DFT results

## Sc$_{3}$Sn$_{7}$ in Cmmm
DFT-r2SCAN results
spectral width of the hyperbolic regime: 0.00 eV
interband ε$_{2}$ averaged over 800–2500 nm: 60

## Ti3CoPt2 in P4/mmm
DFT-r2SCAN results
spectral width of the hyperbolic regime: 0.00 eV
interband ε$_{2}$ averaged over 800–2500 nm: 47

## Sr$_{2}$YMg$_{9}$ in R-3m
DFT-r2SCAN results
spectral width of the hyperbolic regime: 0.00 eV
interband ε$_{2}$ averaged over 800–2500 nm: 41

## Ca2LaY in P4mm
DFT-r2SCAN results
spectral width of the hyperbolic regime: 0.00 eV
interband ε$_{2}$ averaged over 800–2500 nm: 41

## Th5PSe4 in I4/mmm
r2SCAN+rVV10 results
spectral width of the hyperbolic regime: 0.00 eV
interband ε$_{2}$ averaged over 800–2500 nm: 27

## Ni2ZnGa in P4/mmm
DFT-r2SCAN results
spectral width of the hyperbolic regime: 0.00 eV
interband ε$_{2}$ averaged over 800–2500 nm: 11

## Ba$_{2}$RhCu$_{2}$ in R-3m
r2SCAN+rVV10 results
spectral width of the hyperbolic regime: 0.00 eV
interband ε$_{2}$ averaged over 800–2500 nm: 28

## LaY2Au6 in Immm
DFT-r2SCAN results
spectral width of the hyperbolic regime: 0.00 eV
interband ε$_{2}$ averaged over 800–2500 nm: 34

## VIrPtZn in P4mm
DFT-r2SCAN results
spectral width of the hyperbolic regime: 0.00 eV
interband ε$_{2}$ averaged over 800–2500 nm: 44

## Sr$_{4}$Mn$_{3}$Ge$_{3}$O$_{15}$ in P6$_{3}$/m
r2SCAN+U results
spectral width of the hyperbolic regime: 0.01 eV
interband ε$_{2}$ averaged over 800–2500 nm: 0.47

## Sc$_{4}$RhPt$_{5}$ in C2/m
DFT-r2SCAN results
spectral width of the hyperbolic regime: 0.00 eV
interband ε$_{2}$ averaged over 800–2500 nm: 47

## BaIrIn5 in P4/mmm
DFT-r2SCAN results
spectral width of the hyperbolic regime: 0.00 eV
interband ε$_{2}$ averaged over 800–2500 nm: 35

## In$_{4}$Sn$_{5}$Bi in P4/mmm
DFT-r2SCAN results
spectral width of the hyperbolic regime: 0.00 eV
interband ε$_{2}$ averaged over 800–2500 nm: 73

## Ca$_{2}$Au$_{5}$Ge$_{2}$ in P4/mmm
DFT-r2SCAN results
spectral width of the hyperbolic regime: 0.00 eV
interband ε$_{2}$ averaged over 800–2500 nm: 37

## La2RuRh3Sb4 in P-4m2
DFT-r2SCAN results
spectral width of the hyperbolic regime: 0.00 eV
interband ε$_{2}$ averaged over 800–2500 nm: 27

## Sc$_{4}$TeSe$_{2}$ in Cmcm
DFT-r2SCAN results
spectral width of the hyperbolic regime: 0.00 eV
interband ε$_{2}$ averaged over 800–2500 nm: 32